| Formula | Symmetry | Case | Functional | out-of-plane strain normal to (0001) [%] |
|---|---|---|---|---|
| TaMoS4 | #187 | (0001) plane strained biaxially by -2% | PBE+D3(BJ) | 0.529 |
| Ti3B2Si | #194 | (0001) plane strained biaxially by +0.8% | DFT (PBE) | -0.704 |
| Al2InGa3As6 | #157 | (0001) plane strained biaxially by -0.8% | DFT (PBEsol) | 0.362 |
| GaAlNAs | P3m1 | -1% biaxial strain in the (0001) plane | DFT (PBEsol) | 0.620 |
| ordered Ge0.2Si0.8C | #160 | (0001) plane strained biaxially by -1.5% | DFT (PBE) | 0.298 |
| In2Ga3As5 | R3m | +2% biaxial strain in the (0001) plane | DFT (PBE) | -0.942 |
| LaBiAl2O6 | #155 | (0001) plane strained biaxially by -1.5% | DFT (PBE) | 0.747 |
| CaBi2SnO6 | #148 | (0001) plane strained biaxially by +1.5% | DFT (PBE) | -0.546 |
| ordered Ge1.5Si1.5N4 | #174 | (0001) plane strained biaxially by -1% | DFT (PBE) | 0.431 |
| GaAlO3 | #146 | (0001) plane strained biaxially by +0.75% | DFT (PBE) | -0.359 |
| Cs2ZnSeSO6 | #166 | (0001) plane strained biaxially by -0.5% | DFT (PBEsol) | 0.651 |
| In6GaSb7 | #160 | (0001) plane strained biaxially by -1.6% | DFT (PBE) | 0.906 |
| ordered Cd0.5Zn0.5S0.5Se0.5 | #156 | (0001) plane strained biaxially by -0.75% | r2SCAN meta-GGA | 0.535 |
| RuPdSi4 | #166 | (0001) plane strained biaxially by +0.5% | DFT (PBE) | -0.600 |
| ordered MoSe0.5Te1.5 | #156 | (0001) plane strained biaxially by +1% | rev-vdW-DF2 | -0.471 |
| TiSn2S3Se3 | #156 | (0001) plane strained biaxially by -1.6% | r2SCAN+D3(BJ) | 1.133 |
| ordered In0.5Ga0.5P0.5Sb0.5 | #156 | (0001) plane strained biaxially by -1% | DFT (PBE) | 0.472 |
| ordered Zr0.5Ti0.5NbN2 | #160 | (0001) plane strained biaxially by +1% | r2SCAN meta-GGA | -0.899 |
| MgHgS2 | R3m | -3% biaxial strain in the (0001) plane | r2SCAN meta-GGA | 2.743 |
| ScVC2 | #166 | (0001) plane strained biaxially by -0.75% | DFT (PBE) | 0.503 |
| InNbS4 | #187 | (0001) plane strained biaxially by +0.8% | PBE+D3(BJ) | -1.156 |
| TiSn3S7Te | #160 | (0001) plane strained biaxially by -0.75% | DFT (PBE) | 0.446 |
| ordered ScGa0.5Al0.5O3 | #146 | (0001) plane strained biaxially by -1.5% | DFT (PBEsol) | 1.246 |
| ordered In0.75Ga0.25Te0.5Se0.5 | #156 | (0001) plane strained biaxially by +1.6% | r2SCAN+D3(BJ) | -1.024 |